DFT results

With r2SCAN+U+rVV10, we obtain for CaCo2Mn4O12 (space group P1) a saturation magnetic polarisation J_s of 0.68 T. With r2SCAN, we obtain for Na₃Sr(O₂)₄ (space group Fmmm) a saturation magnetic polarisation J_s of 0.22 T and a Fermi-level spin polarization of -100 %. With r2SCAN+rVV10, we obtain for Yb(H₂PO₂)₃ (space group C2/m) a saturation magnetic polarisation J_s of 0.060 T. With r2SCAN+rVV10, we obtain for C₁₂H₂₄CuN₁₀O₈ (space group P1̄) a saturation magnetic polarisation J_s of 0.024 T. Calculations on LiRuF4 (space group P21/c) with r2SCAN yield a saturation magnetic polarisation J_s of 0.17 T. With r2SCAN+U, we obtain for YbMnF6 (space group P-1) a saturation magnetic polarisation J_s of 0.29 T. Calculations on Zr₄Zn₃ (space group I4/mmm) with r2SCAN yield a saturation magnetic polarisation J_s of 0.049 T and a Fermi-level spin polarization of 18 %. With r2SCAN+U, we obtain for CsNa₂CeBr₆ (space group R3) a saturation magnetic polarisation J_s of 0.032 T. With r2SCAN, we obtain for FeZn₇ (space group Fm3̄m) a saturation magnetic polarisation J_s of 0.27 T and a Fermi-level spin polarization of -1 %. With r2SCAN+U, we obtain for CsBaMoF₆ (space group Imma) a saturation magnetic polarisation J_s of 0.19 T. With r2SCAN+U+rVV10, we obtain for Rb₃MnCr₂Cl₉ (space group P3̄m1) a saturation magnetic polarisation J_s of 0.41 T and a Fermi-level spin polarization of 100 %. Calculations on VRhGa₂ (space group Fm3̄m) with r2SCAN yield a saturation magnetic polarisation J_s of 0.55 T and a Fermi-level spin polarization of 25 %.